Calculated properties

* cubic AlSb, -1.2% biaxial strain in the (111) plane: GGA-PBE (remark: doubtful) m_e* 0.35 m_0 [experiment: unstrained AlSb (F-43m): electron mass 0.3 m_e (optical)]
* WSnO5 in Pmc2_1, +1% biaxial strain in the (100) plane: GGA-PBEsol unit cell dimension a 3.548 Å, lattice parameter b 5.238 Å, c lattice constant 12.68 Å, mass per unit volume 5.394 g/cm^3, average nearest-neighbor distance 1.861 Å, maximum first-shell O–neighbour separation r_max 2.031 Å
* AgInBi in Imm2, -2% uniaxial strain along [010]: r²SCAN+rVV10 density of states N(E) averaged over approximately E_F ± 0.2 eV 0.426 states/eV per atom, ⟨v_F⟩ 9.659 10⁵ m/s
* Al2CoIr in P4/mmm: vdW-DF magnetic moment per atom 0.1 μ_B/atom
* ordered Sn1.5Ge1.5N4 in R3: GGA-PBEsol mass per unit volume 6.246 g/cm^3, average nearest-neighbor distance 1.902 Å, c lattice constant 6.244 Å, average of the 4 shortest interatomic distances from the Sn site 2.019 Å
* TlCsF3 in Fm-3m, +1.6% biaxial strain in the (110) plane: AM05 calculated minimum direct band gap 2.728 eV
* MnVO3 in R-3, at 1.5 GPa: GGA-PBE (remark: doubtful) density of states N(E) averaged over approximately E_F ± 0.2 eV 0.383 states/eV per atom, spin polarisation near the Fermi level -85.17 %
* zinc-blende InN, +3% uniaxial strain along [110], other dimensions held: HSE06 calculated band-gap energy 0.4 eV [experiment: unstrained InN (zincblende, F-43m): band gap 0.61 eV (direct)]
* GaS in P63/mmc: PBE+D3(BJ) average volume per atom 18 Å³ per atom
* CuAu-ordered Ga0.5Al0.5N in P-4m2, -2% biaxial strain in the (001) plane: SCAN average volume per atom 11 Å³ per atom
* ordered HgSe0.4Te0.6 in R3m, +1% biaxial strain in the (001) plane: SevenNet-l3i5 (machine-learned potential) average volume per atom 35 Å³ per atom
* Al2LuYO6 in P-3m1, +1.2% uniaxial strain along [0001]: GGA-PBEsol hole effective mass (harmonic mean over directions) 1.235 m_0, total energy per atom referenced to zero strain 0.847 meV atom⁻¹, tension-positive uniaxial stress 2.075 GPa